{"compound": "Be₂CdHgS₄", "space_group": "I-4", "method": "PBEsol", "elastic stiffness constant C13 [GPa]": 61.36, "elastic stiffness constant C33 [GPa]": 94.85, "elastic stiffness constant C44 [GPa]": 44.47, "Poisson's ratio from the Hill-averaged bulk and shear moduli": 0.306, "polycrystalline longitudinal sound velocity [km/s]": 4.909, "S-wave velocity of the polycrystalline material [km/s]": 2.597}
{"compound": "Hf₂GaN", "space_group": "P6₃/mmc", "method": "HSE06", "DOS near EF (about ±0.2 eV) [states/eV per atom]": 0.265}
{"compound": "HgAs₂", "space_group": "Fmmm", "method": "rev-vdW-DF2", "lowest optical phonon frequency at Γ (imaginary shown as negative) [1/cm]": -72.84}
{"compound": "rhombohedral Sb", "system": "shear strain of +2.25% between the [1-100] and [0001] directions", "method": "r²SCAN", "lowest optical phonon frequency at Γ (imaginary shown as negative) [1/cm]": 111.5}
{"compound": "In2Te3", "space_group": "R-3c", "method": "HSE06", "calculated energy band gap [eV]": 0.0, "lab value": "In2Te3 (F-43m): band gap = 1.2 eV"}
{"compound": "YZrPb", "space_group": "P4/nmm", "method": "SevenNet-0 (machine-learned potential)", "G_VRH [GPa]": 11.81, "E_Hill [GPa]": 33.58, "elastic stiffness constant C11 [GPa]": 79.21, "elastic stiffness constant C12 [GPa]": 75.19, "elastic stiffness constant C13 [GPa]": 60.22, "elastic stiffness constant C33 [GPa]": 90.76}
{"compound": "BaSrPdMg", "space_group": "R3m", "method": "PET-OMat-S (machine-learned potential)", "atomic volume [Å³/atom]": 39}
{"compound": "BaMnGa2Ge", "space_group": "P4/mmm", "system": "-1.2% biaxial strain in the (100) plane", "method": "HSE06", "atomic volume [Å³/atom]": 20}